Computed values

Formula & Space group & System & Functional & Remark & Result \\
\hline
atomic N on the Si-terminated PtSi(011) surface & - & axes b < a < c, 1.3 N atoms/nm², most stable site & rev-vdW-DF2 & metastable, as a structure with a displaced host atom lies lower & vertical position of N above the clean surface's outermost atoms 0.46 angstrom; nearest-neighbor N–Si distance 1.72 angstrom; nearest-neighbor N–Pt distance 2.11 angstrom; partial charge on N from Bader analysis -1.31 e \\
ferroelectric orthorhombic hafnium oxide & - & vacancy on the oxygen sublattice next to substitutional fluorine on the oxygen site (V$_{O}$–F$_{O}$), charge 0, spin 1/2, on the O site with 3 Hf at a mean 2.10 Å and the O site with 4 Hf at a mean 2.18 Å, about C1 symmetry, nucleus: Hf with 7 O at 2.04 to 2.27 Å, 3.49 Å from the atom with the most spin & r2SCAN on HSE06 geometries & the electron may be partly the host's own & net unpaired spin inside the atomic Voronoi polyhedron 0.007 electrons \\
gallium phosphide & F$\bar{4}$3m & Ga primary knock-on atom (PKA), E$_{PKA}$ = 9.95 eV, single run, coordination 4 P, 144-atom box, 0 K, recoil angle ≈3° to [$\bar{1}$$\bar{1}$$\bar{1}$] and 68° to a PKA-to-neighbor bond vector, impact parameter b = 2.1 Å for P 4.0 Å ahead & r2SCAN molecular dynamics & - & primary knock-on atom (PKA) kinetic energy E$_{k}$ at a simulation time of 650.97 fs 0.05 eV \\
wurtzite AlN with 4.17% Zn and 4.17% Ge on the cation sublattice & - & zero stress, single Al$_{44}$Zn$_{2}$Ge$_{2}$N$_{48}$ SQS, lowest-energy unconstrained switching path found, 48 f.u. reversed & DFT (PBEsol) & not checked against measurements & ΔE$_{sw}$ (switching barrier) 91.2 meV per formula unit \\
HCl + Zr(OH)$_{3}$(OZrF$_{2}$(OH)) → ZrF$_{2}$Cl(OH) + Zr(OH)$_{4}$ (in water) & - & 1 M in pure H2O, no dissociation, no explicit solvent waters & PBE0-D3(BJ)/SMD//B3LYP-D4 & checked against only a few measurements & reaction free energy at 25 °C -20.3 kJ/mol \\
bare Ru(0001) slab & - & N atom (in C2H6N; bonded to 2 C, and to 2 Ru of the surface) of reacted Ta(NMe2)5 (split into C8H24N4Ta (on Ru) and C2H6N (on Ru)), areal coverage of 0.99 per square nanometer & RPBE ΔSCF on r2SCAN+rVV10 geometries & not checked against measurements; other products may be lower & core-level N 1s binding-energy shift (relative to N bonded to 2 C and Ta in gaseous Ta(NMe2)5, a mean over 5 such atoms, after adding the adsorbate-free surface's work function) 0.61 eV \\
amorphous indium gallium zinc oxide with an atomic ratio of In:Ga:Zn = 2:1:3 & - & O atom (bonded to 4 Zn; 3.95 Å from the defect) at interstitial H (charge +1; as a hydroxyl; nearest metals Zn at 2.4 Å, In at 2.7 Å, In at 2.7 Å, Zn at 2.9 Å and Zn at 3.0 Å) & HSE06 on r2SCAN geometries & such values missed their lab check; a learned potential made the glass & C_Q (e²qQ/h) of ¹⁷O 1.79 MHz \\
aqueous reaction of the OH⁻ ion with Sn(OH)$_{3}$-NHSn(OH)$_{3}$ (a model cluster for the oxidised surface of tin nitride) that breaks the Sn–N bond & - & 1 M etchant, +3 explicit H2O, hydrolytic cleavage & LC-ωPBE-D3(BJ)/SMD//B3LYP-D4 & this method missed its lab check; the change with temperature is unreliable; the metal has fewer neighbors than in many solids, so may react far more easily than its film; the metal may hold too few waters; ωB97M-V's barriers on metals are below measured ones; forms with a further bridge, which can be much lower, were left out & log10 of the per-bond transition state theory rate in s⁻¹ at 80 °C in 1 M etchant 3.1 \\
MoSi$_{2}$ thermal ALD using MoF$_{5}$ first, SiH$_{4}$ second and H$_{2}$ third, on the Mo/Si-terminated tetragonal MoSi$_{2}$(110) substrate & - & doses: 10 Pa for 2 s then 100 Pa for 10 s then 100 Pa for 10 s, with 5 s purges & a mean-field microkinetic model on RPBE//rev-vdW-DF2 (worse than guessing on published processes) & this model missed its lab check; growth from the precursor alone may be false; some by-products' volatility is assumed; the window has gaps; a dose's limit may be the assumed depth at some temperatures & minimum temperature of the ALD window, scanned from 50 to 400 °C 125 °C; upper edge of the ALD window within the scanned range of 50 to 400 °C 400 °C \\
gaseous MoCp(NO) & - & name: (cyclopentadienyl)(nitrosyl)molybdenum & binary-encounter-Bethe (BEB) theory on G0W0 levels//ωB97X-D3(BJ) & not checked against measurements; a ground state's spin is unsure; spin-contaminated & total electron-impact ionization cross section at 50 eV 21.1 Å²; total electron-impact ionization cross section at 70 eV 22.2 Å²; total electron-impact ionization cross section at 100 eV 21.5 Å²; total electron-impact ionization cross section at 200 eV 17.2 Å²; total electron-impact ionization cross section at 500 eV 10.1 Å²; total electron-impact ionization cross section at 1000 eV 6.16 Å² \\
Cl-Si(100)(2×1) with one Si-Cl bond on each dimer atom & - & one impact of a neutral 50 eV Ar atom, incident at 30° from the normal, on a line that passes 1.19 Å from Cl 1.9 Å above the top and 1.03 Å from Si 1.2 Å below the top, slab at 0 K & r2SCAN molecular dynamics & one trajectory, not a mean & kinetic energy of the retained atoms at the end of the 502 fs run 12.80 eV; rise in the system's potential energy when the run ends at 502 fs 18.53 eV; energy extracted by the damping forces emulating the rest of the solid over the whole 502 fs run 16.40 eV \\
Mo(100) with subsurface interstitial Cl & - & Cl areal density 1.3 nm⁻², energetically preferred site between 2.15 and 4.3 Å deep & BEEF-vdW on rescaled rev-vdW-DF2 geometries & the same calculation in rev-vdW-DF2 missed its lab check on pure metals; metastable, as a structure with a displaced host atom lies over 1 eV lower & chlorine incorporation energy for μ_Cl = E(HCl) − ½ E(H$_{2}$) (gas-phase references, negative if exothermic) 6.56 eV; energy relative to the adsorbed state Cl* 8.73 eV \\
gallium arsenide & - & substitutional rhodium on the gallium site (Rh$_{Ga}$), total magnetic moment 1 μB for q = +1 and 2 μB for q = 0 & hybrid DFT (HSE06) & the spin is unsure; from an extrapolated curve; such barriers missed their lab check, and real ones can be far lower & classical electron-capture energy barrier from the crossing of the configuration-coordinate curves, initial charge +1 1.10 eV; classical barrier for hole capture at charge state 0 (configuration-coordinate diagram) 0.11 eV \\
aqueous conversion of [Zn(C2H2N3)(C2H3N3)(H2O)4]⁺ (octahedral, singlet, ligand bound by 2 ring N, protonated at ring N) to [Zn(C2H2N3)(C2H3N3)(H2O)3]⁺ (trigonal bipyramidal, singlet, ligand bound by 2 ring N, protonated at ring N) & - & balanced by liquid water; ligand, in any protonation state: 1,2,4-triazole & LC-ωPBE-D3(BJ)/SMD//B3LYP-D4 with no outer waters & not checked against measurements & standard Gibbs energy difference (products − reactants) at 25 °C -10.8 kJ/mol \\
clean AlAs(110) slab & - & reaction Sb(CH3)3(g) → Sb(CH3)2* + CH3* (dissociative adsorption; Sb(CH3)2 goes to the As atom and CH3 to the Al atom) at two bonded surface atoms (bare Al and bare As), 1.36 nm² supercell & r2SCAN+rVV10 & charges from the smooth valence density & net Bader charge of the reacting As at the TS -1.81 e; net Bader charge of the reacting Al at the TS 2.08 e; net Bader charge of the reacting Sb at the TS 1.10 e; net Bader charge of the reacting C at the TS -0.60 e \\
K atom inserted into amorphous TaC & - & inserted into the largest voids, then relaxed, average over sites & DFT (r2SCAN) & this method missed its lab check; a learned potential made the glass; the glass settled further at some sites; other atoms move most in some hops; single hops understate the barrier to diffusion & lowest single-hop migration barrier 2.31 eV \\